* In2Ga2P3Sb in P1, triclinic, neutral P vacancy (V_{P}) (next to 3 Ga and 1 In), 32-site supercell, all Δμ = 0 relative to the elemental phases: r2SCAN formation enthalpy 3.26 eV
* Rh2Cu5 in P-1, triclinic, neutral H in an interstitial position (H_{i}), copper-rich, 28 atoms/cell: optPBE-vdW (remark: doubtful: it includes the strain energy of another functional's geometry) formation enthalpy 0.29 eV
* VPd14Al in P4/mmm, tetragonal, neutral Pd vacancy (Vac_{Pd}) (site 2 of 5), 32-site supercell, all Δμ = 0 relative to the elemental phases: PET-OMat-S (machine-learned potential) formation enthalpy 1.19 eV
* Ru2Cu7Al3 in P3m1, trigonal, neutral Cu vacancy (V_{Cu}) (next to 3 Al and 8 Cu), 36-site supercell, all Δμ = 0 relative to the elemental phases: PET-OMat-S (machine-learned potential) formation enthalpy 0.41 eV
* Zr4CoAg in P4/mmm, tetragonal, neutral Co self-interstitial (Co_{i}), 24-site supercell, all Δμ = 0 relative to the elemental phases: PBEsol formation enthalpy 0.97 eV
* SnGe3Si12 in Cm, monoclinic, neutral Si vacancy (V_{Si}) (site 3 of 12), 48-site supercell, all Δμ = 0 relative to the elemental phases: PBEsol (remark: doubtful) formation enthalpy 2.99 eV
* K2MgSnTe4 in I-42m, neutral Mg vacancy, 32-atom cell, from the pure elements: HSE06 (remark: doubtful: it includes the strain energy of another functional's geometry) formation enthalpy 4.04 eV
* Cs2NaWF6 in Fm-3m, cubic, neutral Cs vacancy (V_{Cs}), 30-site supercell, all Δμ = 0 relative to the elemental phases: r2SCAN+D3(BJ) formation enthalpy 1.50 eV
* SrCa2ZnN in P4/mmm, tetragonal, neutral Zn vacancy (V_{Zn}), 30-site supercell, all Δμ = 0 relative to the elemental phases: r2SCAN formation enthalpy 0.45 eV
* Sr2PdGe2 in C2/m, monoclinic, neutral Ge vacancy (V_{Ge}) (9-fold site), 30-site supercell, all Δμ = 0 relative to the elemental phases: r2SCAN+D3(BJ)-ATM (remark: doubtful: it includes the strain energy of another functional's geometry) formation enthalpy 1.64 eV
* SrMg2Ti2O7 in Imm2, orthorhombic, neutral O vacancy (V_{O}) (next to 1 Mg and 2 Ti), 24-site supercell, all Δμ = 0 relative to the elemental phases: r2SCAN+D3(BJ) formation enthalpy 6.15 eV
* Na5PuO6 in C2/m, monoclinic, neutral O vacancy (V_{O}) (site 1 of 2), 36-site supercell, all Δμ = 0 relative to the elemental phases: r2SCAN formation enthalpy 3.05 eV
* Zr3InN2 in P6_3/mmc, hexagonal, neutral Zr vacancy (V_{Zr}) (3-fold site), 36-site supercell, all Δμ = 0 relative to the elemental phases: PBEsol formation enthalpy 2.86 eV
* Co2PdNiTe6 in R3, rhombohedral, neutral Co vacancy (V_{Co}) (next to 1 Pd and 6 Te), 30-site supercell, all Δμ = 0 relative to the elemental phases: SevenNet-l3i5 (machine-learned potential) formation enthalpy 0.10 eV
* Ba2PdCuAl6 in R-3m, rhombohedral, neutral Cu vacancy (V_{Cu}), 40-site supercell, all Δμ = 0 relative to the elemental phases: MACE-MPA-0 (machine-learned potential) formation enthalpy 1.35 eV
* Sr2Fe3O3S2 in Pbam, orthorhombic, neutral Sr vacancy (V_{Sr}), 40-site supercell, all Δμ = 0 relative to the elemental phases: r2SCAN (remark: doubtful: it includes the strain energy of another functional's geometry) formation enthalpy 3.95 eV